Computed values

Within r²SCAN, the (11-20) surface of CoNiCu3 (R3m) (6.2 Å film) is found to have a density of states within about 0.2 eV of the Fermi energy of 0.597 states/eV per atom, a near-EF spin polarization of -46.48 % and a largest atomic spin magnetic moment of 2.113 μ_B.